SrInRuO5 in C2/c / r2SCAN+rVV10 / total magnetic moment per atom 0.00 μB per atom
AlRhZrO5 in Pc / r²SCAN / total magnetic moment per atom 0.00 μB per atom
Ge3As2Se3 in Cm / r2SCAN+rVV10 / total magnetic moment per atom 0.00 μB per atom
Nb3P4 in R-3m / r2SCAN+rVV10 / total magnetic moment per atom 0.00 μB per atom
Ru2O5 in C2/c / r2SCAN+U / total magnetic moment per atom 0.00 μB per atom
CaV2P2 in I4/mmm / r²SCAN (remark: the magnetic order is undecided) / total magnetic moment per atom 0.00 μB per atom
LiY in Pm-3m / r²SCAN / total magnetic moment per atom 0.00 μB per atom
orthorhombic lanthanum dititanate in Cmc2_1 / r²SCAN / total magnetic moment per atom 0.00 μB per atom
MgMoSb2 in Pmma / r2SCAN+rVV10 / total magnetic moment per atom 0.00 μB per atom
Co2Ni6Cu2H5 in Cmmm / r²SCAN (remark: the magnetic order is undecided) / total magnetic moment per atom 0.00 μB per atom
LaTiVO6 in P-1 / r2SCAN+rVV10 / total magnetic moment per atom 0.00 μB per atom
Co2NiPt in Cmcm / r²SCAN / total magnetic moment per atom 1.29 μB per atom